Relaxed structures from a DFT study of interstitial N near the interface of amorphous Al2O3 on amorphous InGa3Zn2O8

They can include metastable forms and reference structures, such as a clean host or a free molecule. Learned potentials proposed many of the starting structures, and made any amorphous part.

A periodic cell (Al52Ga30In10NO158Zn20, charge -1), relaxed in HSE06:
271
Lattice="11 0 0 0 11 0 0 0 25.3497" pbc="T T T"
Ga 8.359 3.661 0.072
O 7.905 9.358 0.185
O 0.306 9.897 0.271
In 2.683 4.003 0.363
O 9.034 5.386 0.572
Zn 7.536 0.289 0.687
Zn 3.611 0.747 0.654
O 5.646 7.28 0.699
Ga 9.604 9.094 0.916
Ga 3.59 7.311 0.977
Ga 5.97 5.351 1.119
O 3.897 5.471 1.124
O 5.83 3.217 1.176
In 0.008 6.205 1.187
O 1.573 7.701 1.158
O 9.066 2.813 1.555
Zn 10.986 2.918 1.617
N 7.929 5.405 1.579
O 0.394 1.008 1.718
O 2.966 2.381 1.651
O 3.284 10.222 1.771
Zn 1.474 9.673 1.869
O 8.974 10.535 2.141
O 6.279 0.405 2.19
O 9.869 7.761 2.308
O 0.633 4.563 2.385
Ga 6.037 2.153 2.607
O 3.909 7.9 2.781
Zn 8.401 3.982 3.006
O 5.846 5.636 3.021
Ga 10.295 0.426 3.069
Zn 8.294 6.623 3.052
O 7.183 8.131 3.327
Ga 2.774 2.07 3.427
Ga 5.551 7.395 3.481
O 0.355 9.847 3.544
Ga 3.79 9.955 3.493
In 7.215 10.128 3.535
O 4.624 2.576 3.854
O 7.309 2.558 3.878
Zn 4.601 4.593 3.889
O 0.93 6.786 3.95
Ga 10.694 8.123 3.959
Ga 1.18 4.882 4.114
O 2.791 0.433 4.158
O 10.069 1.744 4.344
Zn 2.779 7.202 4.327
O 8.757 5.302 4.431
O 5.331 9.852 4.461
O 1.73 3.025 4.557
O 3.021 5.267 4.738
O 2.856 9.001 5.047
O 8.527 10.74 5.003
Ga 8.313 1.619 5.144
Zn 1.488 10.422 5.099
O 4.983 7.317 5.261
Ga 5.417 2.521 5.574
O 9.991 8.082 5.63
O 5.869 4.299 5.672
Zn 10.709 2.903 5.83
O 0.483 4.719 5.872
Ga 4.473 8.937 6.035
O 6.61 1.24 6.069
In 7.801 4.985 6.237
Zn 4.792 5.862 6.431
O 8.748 2.892 6.496
In 2.398 3.913 6.544
Zn 10.685 6.376 6.577
In 9.089 9.641 6.708
O 0.507 10.344 6.703
O 3.995 2.48 6.761
O 4.485 10.512 7.054
O 7.068 9.25 7.276
Ga 6.276 10.889 7.304
O 0.953 2.474 7.463
O 9.143 5.8 7.519
O 1.264 7.109 7.506
O 6.272 6.072 7.691
Zn 1.507 0.601 7.798
O 3.593 5.129 7.77
Ga 0.809 8.805 7.781
O 4.147 8.126 7.864
O 8.879 0.312 8.103
Ga 4.438 1.961 8.463
In 8.036 2.24 8.456
O 10.073 8.907 8.504
O 6.121 1.191 8.68
Zn 2.838 6.745 8.699
In 6.143 7.883 8.797
Ga 3.837 9.848 8.754
O 1.978 9.65 8.876
O 3.15 0.799 8.964
O 7.103 4.01 9.048
Ga 5.431 4.878 8.961
Ga 0.352 2.758 9.22
Zn 8.763 5.13 9.251
O 9.63 3.236 9.531
O 4.488 3.335 9.674
O 5.44 9.718 9.716
O 0.232 0.916 9.759
Ga 9.593 10.946 9.797
O 1.595 3.97 9.856
Ga 9.46 7.939 9.93
O 4.852 6.327 10.002
O 7.736 7.385 10.017
Zn 1.893 0.102 10.408
O 10 6.26 10.419
Zn 6.31 0.256 10.557
O 8.213 1.004 10.59
O 2.047 6.954 10.621
Ga 3.073 3.369 10.841
O 9.798 9.49 11.019
In 0.706 5.432 11.167
O 2.954 9.81 11.325
O 2.457 1.781 11.575
In 9.146 2.575 11.672
Zn 7.876 6.311 11.75
Ga 4.478 6.361 11.8
Ga 2.204 8.281 11.913
O 10.962 3.555 11.993
O 5.341 1.014 12.081
O 3.566 4.677 12.061
O 8.21 4.438 12.159
Zn 3.707 0.134 12.526
O 6.112 6.872 12.463
O 10.33 1.092 12.86
Ga 1.114 1.53 12.867
Ga 9.875 9.093 12.864
O 3.518 7.474 12.983
O 8.531 7.826 12.993
O 0.65 8.319 13.019
O 0.636 5.639 13.289
Ga 6.215 1.832 13.43
O 2.018 0.053 13.544
O 8.056 2.092 13.631
Ga 6.776 8.221 13.572
O 6.017 3.64 13.7
Al 0.077 4.047 13.706
Zn 4.15 4.123 13.777
Al 7.842 4.068 13.844
O 6.596 10.014 13.803
O 1.319 2.86 14.079
Al 0.732 7.043 14.289
O 9.744 10.01 14.453
Ga 9.471 0.929 14.603
O 9.568 4.014 14.609
O 7.534 5.579 14.811
Al 3.783 7.487 14.84
O 4.251 5.694 15.022
O 5.552 1.332 15.132
O 5.821 7.593 15.119
O 3.44 9.285 15.106
Al 2.079 10.454 15.182
O 2.132 6.769 15.261
O 10.371 7.259 15.347
Al 6.516 10.816 15.34
O 3.346 3.417 15.502
Al 5.919 5.774 15.642
Al 8.81 6.471 15.75
O 8.106 0.358 15.92
O 10.588 1.895 15.89
Al 1.494 2.509 15.85
Al 2.603 5.112 15.88
O 2.338 0.962 16.038
Al 10.006 8.975 15.956
O 0.735 9.628 16.037
O 0.91 4.272 16.113
O 8.325 8.196 16.103
Al 4.844 2.679 16.171
Al 9.889 3.546 16.401
O 5.878 4.106 16.492
O 5.807 9.77 16.536
Al 6.665 8.191 16.765
Al 4.145 9.334 16.765
O 9.07 5.157 16.938
O 8.18 2.845 16.954
O 4.117 7.619 17.002
O 6.778 6.346 17.186
Al 7.407 4.392 17.363
Al 8.059 1.185 17.496
O 2.736 5.294 17.616
O 2.947 10.186 17.596
O 4.411 1.908 17.651
O 1.649 2.517 17.802
Al 1.215 9.597 17.773
Al 2.78 1.006 17.911
O 10.296 9.09 18.097
O 10.415 3.446 18.215
Al 1.282 4.334 18.221
Al 2.963 6.961 18.151
O 1.506 7.94 18.248
O 6.65 0.566 18.346
O 9.49 0.808 18.462
Al 0.042 1.791 18.549
O 6.968 8.49 18.49
O 0.992 0.179 18.588
O 0.228 5.723 18.553
Al 9.594 5.036 18.956
Al 7.366 6.792 18.953
Al 10.864 7.408 18.975
O 7.628 4.74 19.083
O 9.109 6.832 19.106
Al 5.247 1.481 19.187
Al 9.601 10.252 19.328
Al 6.486 9.957 19.487
O 3.495 0.887 19.646
O 4.772 9.308 19.55
O 3.574 6.779 19.77
O 1.989 4.244 20.007
O 6.07 2.832 20.108
O 6.057 6.386 20.077
O 8.121 10.136 20.213
O 0.577 1.865 20.26
Al 1.112 0.119 20.474
Al 6.246 4.631 20.49
O 5.774 0.376 20.604
Al 5.003 7.801 20.569
O 2.212 9.703 20.574
O 9.93 4.673 20.68
O 0.305 7.439 20.693
Al 3.897 10.421 20.66
Al 3.057 5.457 20.788
O 10.575 10.275 20.764
Al 1.452 3.024 21.182
O 4.481 4.543 21.342
O 6.407 8.674 21.358
Al 6.69 1.699 21.451
Al 1.857 8.12 21.523
Al 0.2 5.769 21.575
O 8.358 2.286 21.828
O 3.738 8.224 21.848
O 1.965 6.246 21.918
Al 7.764 9.588 21.868
Al 8.944 4.094 22.041
O 7.312 4.842 21.959
O 2.807 2.379 22.165
O 1.128 0.351 22.264
O 0.654 4.004 22.369
O 4.026 10.908 22.474
Al 4.249 3.3 22.576
Al 10.75 10.136 22.585
O 9.22 8.999 22.703
O 7.232 0.12 22.777
O 5.722 2.356 22.788
O 9.962 5.942 22.852
Al 2.593 0.793 23.019
O 0.952 8.794 23.034
O 5.155 6.431 23.337
Al 8.673 1.48 23.411
Al 6.682 5.704 23.393
Al 4.342 7.932 23.45
Al 5.51 10.867 23.489
Al 9.37 7.411 23.555
O 9.395 3.47 23.747
O 10.073 0.45 23.834
Al 0.132 3.942 24.016
O 7.675 7.079 23.977
O 5.557 9.165 24.026
O 4.109 3.429 24.321
O 6.729 4.396 24.615
O 3.042 8.039 24.637
O 2.188 0.542 24.677
Al 5.781 2.656 24.725
O 7.629 1.867 24.819
Al 1.197 8.392 24.78
O 5.223 0.885 24.905
O 0.578 2.578 25.031
O 1.017 5.115 25.004
O 10.386 7.713 24.986
Al 6.701 8.197 24.992
Al 0.481 0.759 25.203

A periodic cell (Al52Ga30In10NO158Zn20, charge -1), relaxed in HSE06:
271
Lattice="11 0 0 0 11 0 0 0 25.3497" pbc="T T T"
Ga 8.378 3.601 0.125
O 7.88 9.372 0.194
O 0.252 9.841 0.247
In 2.637 3.995 0.403
Zn 7.635 0.339 0.745
Zn 3.596 0.718 0.664
O 5.539 7.322 0.675
Ga 9.56 9.037 0.925
Ga 5.861 5.401 1.04
Ga 3.498 7.317 0.986
O 3.854 5.473 1.133
O 5.936 3.281 1.208
N 8.857 5.117 1.209
O 7.782 6.102 1.172
In 10.879 6.108 1.198
O 1.497 7.641 1.158
O 9.14 2.538 1.531
Zn 0.058 2.825 1.622
O 0.468 0.912 1.718
O 3.004 2.364 1.666
Zn 1.438 9.668 1.845
O 3.267 10.172 1.757
O 6.31 0.442 2.2
O 8.976 10.507 2.154
O 9.83 7.752 2.334
O 0.741 4.471 2.358
Ga 6.097 2.189 2.631
O 3.859 7.87 2.797
Zn 8.685 3.869 2.943
O 5.89 5.636 2.959
Zn 8.229 6.607 3.04
Ga 10.304 0.404 3.054
O 7.146 8.138 3.304
Ga 2.817 2.052 3.442
Ga 5.523 7.39 3.453
Ga 3.766 9.918 3.482
In 7.204 10.128 3.538
O 0.356 9.819 3.552
O 4.663 2.58 3.861
O 7.396 2.604 3.86
Zn 4.656 4.608 3.884
O 0.911 6.736 3.959
Ga 10.69 8.093 3.953
Ga 1.22 4.838 4.099
O 2.804 0.409 4.157
O 10.1 1.734 4.329
O 8.747 5.269 4.308
Zn 2.751 7.179 4.352
O 5.314 9.838 4.446
O 1.769 2.989 4.585
O 3.049 5.245 4.726
O 8.533 10.737 4.999
Ga 8.332 1.613 5.13
O 2.847 8.977 5.064
Zn 1.485 10.408 5.093
O 4.997 7.302 5.249
Ga 5.419 2.523 5.591
O 9.997 8.064 5.632
O 5.89 4.302 5.657
Zn 10.754 2.859 5.835
O 0.495 4.694 5.855
O 6.619 1.239 6.043
Ga 4.478 8.926 6.025
In 7.84 4.941 6.154
Zn 4.816 5.867 6.445
O 8.772 2.88 6.483
In 2.413 3.91 6.549
Zn 10.715 6.363 6.564
In 9.106 9.637 6.703
O 0.507 10.335 6.702
O 4.012 2.483 6.778
O 4.498 10.505 7.043
O 7.082 9.252 7.271
Ga 6.287 10.889 7.287
O 0.972 2.461 7.471
O 9.146 5.761 7.454
O 1.277 7.098 7.508
O 6.285 6.064 7.706
Zn 1.516 0.584 7.802
O 3.602 5.128 7.768
Ga 0.817 8.794 7.778
O 4.157 8.12 7.857
O 8.894 0.312 8.101
Ga 4.452 1.959 8.479
In 8.051 2.241 8.456
O 10.082 8.898 8.503
O 6.136 1.188 8.666
Zn 2.853 6.739 8.708
Ga 3.85 9.846 8.743
In 6.153 7.883 8.79
O 1.988 9.651 8.863
O 3.168 0.791 8.969
Ga 5.448 4.877 8.974
O 7.113 4 9.068
Ga 0.361 2.753 9.223
Zn 8.758 5.143 9.211
O 9.64 3.239 9.524
O 4.496 3.335 9.685
O 5.448 9.715 9.713
O 0.24 0.911 9.763
Ga 9.598 10.947 9.799
O 1.601 3.967 9.858
Ga 9.469 7.938 9.934
O 4.845 6.325 10.006
O 7.747 7.369 10.007
Zn 1.903 0.101 10.409
O 10.016 6.251 10.377
Zn 6.315 0.255 10.556
O 8.216 1.007 10.587
O 2.049 6.953 10.628
Ga 3.076 3.369 10.848
O 9.796 9.489 11.019
In 0.704 5.429 11.168
O 2.952 9.807 11.331
O 2.456 1.781 11.578
In 9.14 2.585 11.67
Zn 7.859 6.311 11.747
Ga 4.465 6.365 11.803
Ga 2.196 8.282 11.921
O 10.958 3.557 11.998
O 5.34 1.012 12.078
O 3.558 4.679 12.068
O 8.207 4.445 12.164
Zn 3.704 0.133 12.531
O 6.101 6.879 12.461
O 10.322 1.095 12.861
Ga 1.107 1.532 12.868
Ga 9.865 9.097 12.868
O 3.509 7.475 12.992
O 8.519 7.831 12.987
O 0.639 8.322 13.023
O 0.622 5.644 13.291
Ga 6.207 1.835 13.431
O 2.013 0.055 13.546
O 8.047 2.096 13.63
Ga 6.766 8.223 13.577
O 6.009 3.645 13.697
Al 0.069 4.05 13.713
Zn 4.141 4.128 13.786
Al 7.833 4.073 13.847
O 6.584 10.016 13.807
O 1.311 2.86 14.082
Al 0.718 7.046 14.294
O 9.729 10.014 14.456
Ga 9.459 0.934 14.604
O 9.557 4.017 14.613
O 7.522 5.585 14.814
Al 3.771 7.491 14.849
O 4.238 5.697 15.03
O 5.539 1.337 15.133
O 5.807 7.596 15.123
O 3.427 9.288 15.114
Al 2.068 10.459 15.186
O 2.119 6.772 15.267
Al 6.503 10.82 15.344
O 10.356 7.264 15.352
O 3.334 3.42 15.509
Al 5.907 5.779 15.648
Al 8.795 6.476 15.758
O 8.092 0.364 15.924
O 10.574 1.899 15.891
Al 1.48 2.512 15.855
Al 2.589 5.115 15.887
O 2.324 0.967 16.044
Al 9.991 8.98 15.963
O 0.721 9.634 16.039
O 0.897 4.276 16.11
O 8.31 8.201 16.107
Al 4.83 2.68 16.177
Al 9.873 3.548 16.405
O 5.864 4.108 16.494
O 5.792 9.775 16.54
Al 6.651 8.197 16.773
Al 4.131 9.338 16.774
O 9.053 5.159 16.943
O 8.165 2.848 16.962
O 4.102 7.623 17.011
O 6.761 6.352 17.19
Al 7.39 4.394 17.371
Al 8.043 1.187 17.503
O 2.719 5.298 17.624
O 2.933 10.192 17.602
O 4.396 1.911 17.658
O 1.635 2.522 17.807
Al 1.2 9.604 17.775
Al 2.765 1.011 17.919
O 10.277 9.097 18.095
O 10.402 3.449 18.216
Al 1.265 4.337 18.229
Al 2.945 6.966 18.159
O 1.488 7.946 18.247
O 6.633 0.571 18.353
O 9.476 0.812 18.465
O 6.949 8.496 18.499
O 0.978 0.184 18.592
Al 0.028 1.794 18.556
O 0.21 5.728 18.551
Al 9.575 5.04 18.957
Al 7.345 6.796 18.962
Al 10.845 7.413 18.972
O 7.605 4.753 19.089
O 9.091 6.838 19.105
Al 5.234 1.487 19.195
Al 9.583 10.257 19.331
Al 6.466 9.959 19.507
O 4.749 9.319 19.559
O 3.478 0.895 19.657
O 3.547 6.788 19.783
O 1.966 4.248 20.018
O 6.05 2.848 20.11
O 6.034 6.397 20.089
O 8.106 10.149 20.221
O 0.567 1.866 20.267
Al 1.098 0.121 20.481
Al 6.223 4.641 20.502
O 5.765 0.395 20.617
Al 4.976 7.811 20.584
O 2.196 9.707 20.586
O 9.911 4.668 20.673
O 0.287 7.441 20.689
Al 3.88 10.43 20.673
Al 3.033 5.463 20.8
O 10.562 10.278 20.763
Al 1.432 3.027 21.194
O 6.383 8.699 21.348
O 4.453 4.547 21.355
Al 6.665 1.735 21.461
Al 1.834 8.12 21.532
Al 0.171 5.772 21.566
O 8.337 2.313 21.856
O 1.933 6.243 21.928
O 3.713 8.23 21.865
Al 7.736 9.607 21.874
O 7.284 4.848 21.972
Al 8.941 4.147 22.077
O 2.779 2.393 22.201
O 1.112 0.346 22.275
O 0.611 4 22.373
O 4.018 10.922 22.482
Al 4.221 3.323 22.611
Al 10.729 10.133 22.584
O 9.196 9.02 22.695
O 7.215 0.135 22.799
O 5.705 2.395 22.804
O 9.885 5.949 22.803
Al 2.578 0.789 23.033
O 0.899 8.768 23.037
O 5.104 6.429 23.336
Al 8.628 1.455 23.407
Al 6.642 5.724 23.388
Al 9.324 7.426 23.516
Al 4.307 7.939 23.477
Al 5.49 10.875 23.52
O 10.046 0.449 23.835
O 9.384 3.506 23.793
O 7.629 7.116 23.92
Al 0.133 3.887 24.029
O 5.531 9.171 24.038
O 4.092 3.451 24.362
O 2.979 8.03 24.637
O 2.178 0.487 24.682
Al 5.771 2.683 24.74
O 6.689 4.462 24.657
O 7.6 1.895 24.817
Al 1.129 8.33 24.784
O 5.194 0.919 24.914
O 0.6 2.524 25.027
O 0.976 5.086 25.005
O 10.306 7.643 24.986
Al 6.683 8.197 25.015
Al 0.468 0.702 25.191
